Calculated properties

PuFr2O3 in Cmc21
functional: r2SCAN+U
magnetic moment per atom: 0.00 μB/atom

GaMnTa6 in Pm-3
functional: r2SCAN
magnetic moment per atom: 0.09 μB/atom

SnRuFeNb in F-43m
functional: r2SCAN
magnetic moment per atom: 0.00 μB/atom

Mn4Y8Ba5O21 in I4/m
functional: r2SCAN+U
magnetic moment per atom: 0.00 μB/atom

OsPbO3 in Fd-3m
functional: r2SCAN
magnetic moment per atom: 0.00 μB/atom

Ir3Ni3Mn2 in Pmmm
functional: r2SCAN
magnetic moment per atom: 0.97 μB/atom

GaFeSc in C2/m
functional: r2SCAN
magnetic moment per atom: 0.61 μB/atom

Fe5Nb in F-43m
functional: r2SCAN
magnetic moment per atom: 1.93 μB/atom

CuFeLa2N in P4/mmm
functional: r2SCAN
magnetic moment per atom: 0.00 μB/atom

In3NbZr4 in I4/mcm
functional: r2SCAN
magnetic moment per atom: 0.00 μB/atom

MgCrAu6 in P4/mmm
functional: r2SCAN
magnetic moment per atom: 0.56 μB/atom

Ba2LaIrO6 in R-3
functional: r2SCAN
magnetic moment per atom: 0.20 μB/atom